Calculated properties

r²SCAN+rVV10 predicts that Fm-3m TiN(100) on C2/m As2Te3(001) (remark: this method failed a lab check: work of separation) has a work of separation (WoS) of 0.920 J m⁻².
r²SCAN+rVV10 with HSE06 band edges predicts that R-3m NaInSe2(10-14) on Fm-3m CaS(100) has a valence-band offset (NaInSe2 minus CaS) of 0.643 eV and a conduction-band offset (NaInSe2 minus CaS) of -0.971 eV.
r²SCAN+rVV10 with HSE06 band edges gives a hexagonal PtSn (10-11)/orthorhombic RuP2 (101) Schottky contact (remark: this method failed a lab check: a barrier's change between two metals on one substrate) a Schottky barrier Φn of 0.577 eV and a Schottky barrier Φp of 0.469 eV.
r²SCAN+rVV10 gives the orthorhombic Rb2PtS2 (011)/hexagonal MoS2 (0001) interface a work of separation (WoS) of 0.385 J m⁻², a d_min (film–substrate) of 3.23 Å and an interface dipole Δ of -1.82 eV.